First-principles data

[HSEsol] SrHfO₃ (strontium hafnate) (space group No. 160), under 10 GPa pressure: calculated band gap Eg = 5.29 eV [experiment: SrHfO3 (cubic perovskite, Pm-3m) at ambient pressure: band gap = 6.1 eV]
[MACE-MPA-0 (machine-learned potential)] strontium calcium copper oxide (SrCa₂Cu₃O₆) (space group No. 65): average volume per atom = 12.6 Å³ per atom
[B3LYP] β-germanium nitride (space group No. 176), +0.75% uniaxial strain parallel to [11̄00]: calculated Eg (direct) = 3.999 eV
[DFT-PBE] molybdenum tantalum nitride (Mo₂TaN₃) (space group No. 164), under 1.5 GPa pressure: electronic DOS in a window of about ±0.2 eV centered on the Fermi energy = 0.515 states/eV per atom
[DFT (LDA)] ordered HgSe₀.₅Te₀.₅ (space group No. 26) (remark: doubtful: it includes the strain energy of another functional's geometry): formation energy = -0.17 eV/atom
[DFT-PBE] Ta-Fe-Sn compound Ta₅Fe₄Sn₄ (space group No. 87): net spin moment = 0.67 Bohr magnetons per atom
[PBE0] Ag₃AsSe₃ (space group No. 161), under biaxial strain of +0.75% in the (0001) plane (remark: doubtful: the k-points may have missed a band edge, or a crossing of bands): calculated band gap Eg = 1.99 eV
[DFT-PBE] CaAu2Si2 (space group I4/mmm): crystal density = 8.444 g/cm^3, mean nearest-neighbour distance = 2.621 Å, a-axis lattice constant = 4.379 Å, c-axis length = 10.05 Å, ⟨d⟩ from the Ca site to its 16 NNs = 3.321 Å [experiment: a = 4.32, c = 10.02 Å (ThCr2Si2 type, single crystal, X-ray diffraction)]
[PET-OMAD-S (machine-learned potential)] hafnium aluminum carbide (Hf₅Al₂C₃) (space group No. 166): isotropic shear modulus μ (Hill approximation) = 96.99 GPa, Hill Young's modulus EH = 235.9 GPa, c11 = 280.1 GPa, c12 = 78.86 GPa, c13 = 73.87 GPa, c33 = 237.5 GPa
[rigid-ion Morse (force field)] tetragonal BaTiO3 (space group P4mm), +2% biaxial strain in the (001) plane, other dimensions held (remark: doubtful): elastic strain energy = 10.71 meV per atom, direction-averaged in-plane stress σip (positive for tension) = 6.328 GPa
[DFT-PBEsol] LiBiO₃ (lithium bismuthate) (space group No. 148): average volume per atom = 12.4 Å³ per atom
[DFT-PBE] HfIrSi2 (space group Pmn21): average volume per atom = 15.4 Å³ per atom